Simulation summary

* bare Cu(111), reaction BuNH2 → C4H10N* + H* (by C-H scission; BuNH2 = butylamine), 0.88 nm² cell, gas at 10 Pa: transition-state theory on rev-vdW-DF2//r2SCAN+rVV10 (remark: this method missed its lab check on sticking probabilities; the product is barely a minimum) log10 of the reverse rate constant in s⁻¹ at 250 °C 12.5
* TiN(100) (clean surface), reaction MoCl5 → MoCl4* + Cl* at a full inhibitor layer of pivalic acid (bound by tBuCOOH → C5H9O2* + ½ H2; 3.9 per nm²), 1.78 nm² surface unit cell, gas-phase pressure of 10 Pa: transition-state theory on rev-vdW-DF2//r2SCAN+rVV10 (remark: not checked against measurements; a product has no bond to the surface, and might desorb; an unconfirmed saddle; each molecule is taken to wait as the bound ion; the reference layer relaxed to a lower form; with estimated vibrations) log10 of the reverse rate constant in s⁻¹ at 400 °C -1.3
* W (110), bare, reaction Mo(NtBu)2(NMe2)2 → Mo(NtBu)2(NMe2)* + NMe2* (Mo(NtBu)2(NMe2)2 = bis(tert-butylimido)bis(dimethylamido)molybdenum) at a full inhibitor layer of bis(dimethylamino)dimethylsilane (bound by SiMe2(NMe2)2 → SiC4H12N* + C2H6N*; 1.3 per nm²), less one molecule per cell,, 1.48 nm² surface unit cell, gas-phase pressure of 10 Pa: transition-state theory on optB88-vdW//r2SCAN+rVV10 (remark: not checked against measurements; an unconfirmed saddle; the inhibitors move aside, over an unknown barrier; with estimated vibrations) log10 of the reverse rate constant in s⁻¹ at 250 °C 7.4, log10 of the fraction of impinging molecules that react at 250 °C 0.0
* a-HfO2 slab with 6.7 surface OH per nm², reaction [C2H5O]* + Hf(OtBu)4 → OtBu* + [C2H5O]Hf(OtBu)3 (Hf(OtBu)4 = tetrakis(tert-butoxo)hafnium) at a full inhibitor layer of ethanol (bound by EtOH + OH* → C2H5O* + H2O; 5.9 per nm²), 1.19 nm² surface unit cell, gas-phase pressure of 10 Pa: transition-state theory on rev-vdW-DF2//r2SCAN+rVV10 (remark: not checked against measurements; from a constrained structure, not a true saddle; in the adsorbed product the ligand only bridges to the surface; one patch of a glass that a learned potential made; the constraint may raise the top; with estimated vibrations) log10 of the reverse rate constant in s⁻¹ at 250 °C 9.0
* a-Al2O3 slab with 7.2 surface OH per nm², reaction O-H* + MoOCl4 → O-MoOCl3* + HCl, 1.11 nm² surface unit cell, gas-phase pressure of 10 Pa: transition-state theory on optB88-vdW//r2SCAN+rVV10 (remark: r2SCAN+rVV10 missed its lab check on sticking probabilities; one patch of a glass that a learned potential made; other bonds change too; the slab has a lower form) log10 of the reverse rate constant in s⁻¹ at 250 °C 8.0, log10 of the fraction of impinging molecules that react at 250 °C 0.0
* Ru (0001), bare, reaction Hf(MeCp)2Me(OMe) → C14H19HfO* + H* (by C-H scission; Hf(MeCp)2Me(OMe) = methoxo(methyl)bis(methylcyclopentadienyl)hafnium) at a full inhibitor layer of butanal (bound by butanal → C4H7O* + ½ H2; 3.8 per nm²), 1.57 nm² surface unit cell, gas-phase pressure of 10 Pa: transition-state theory on optB88-vdW//r2SCAN+rVV10 (remark: not checked against measurements; a product has no bond to the surface, and might desorb; the inhibitors move aside, over an unknown barrier; with estimated vibrations) log10 of the reverse rate constant in s⁻¹ at 250 °C 9.6
* a-SiO2 slab with 4.1 surface OH per nm², reaction [C4H9O3P]H* + Hf(MeCp)2Me(OMe) → [C4H9O3P]Hf(MeCp)2(OMe)* + CH4 (Hf(MeCp)2Me(OMe) = methoxo(methyl)bis(methylcyclopentadienyl)hafnium) at a full inhibitor layer of butylphosphonic acid (bound by BuPO3H2 + OH* → PC4H10O3* + H2O; 3.4 per nm²), 1.45 nm² surface unit cell, gas-phase pressure of 10 Pa: transition-state theory on ωB97M-V//r2SCAN+rVV10 (remark: not checked against measurements; a spectator ligand has slipped on or left its metal; from a constrained structure, not a true saddle; one patch of a glass that a learned potential made; the slab has a lower form; the top may be a constrained point on the way into the layer; with estimated vibrations) log10 of the reverse rate constant in s⁻¹ at 250 °C -11.7
* amorphous Si3N4 with 4.3 NH2 and 4.3 NH per nm², reaction N-H* + AlCl3 → N-AlCl2* + HCl, 1.16 nm² cell, gas at 10 Pa: transition-state theory on rev-vdW-DF2//r2SCAN+rVV10 (remark: this method missed its lab check on sticking probabilities; its edge-sharing tetrahedra may be unusually reactive; one patch of a glass that a learned potential made; the adsorbed by-product has given its proton to another atom; the slab has a lower form) log10 of the reverse rate constant in s⁻¹ at 250 °C 8.7
* bare Mo(110), reaction Mo(PhEt)2 → C16H19Mo* + H* (by C-H scission; Mo(PhEt)2 = bis(ethylbenzene)molybdenum) at a full inhibitor layer of acetic acid (bound by AcOH → C2H3O* + O* + ½ H2; 3.9 per nm²), less one molecule per cell,, 1.54 nm² cell, gas at 10 Pa: transition-state theory on r2SCAN+rVV10 (remark: not checked against measurements; an unconfirmed saddle; the inhibitors move aside, over an unknown barrier; with estimated vibrations) log10 of the reverse rate constant in s⁻¹ at 250 °C 6.2, log10 of the fraction of impinging molecules that react at 250 °C 0.0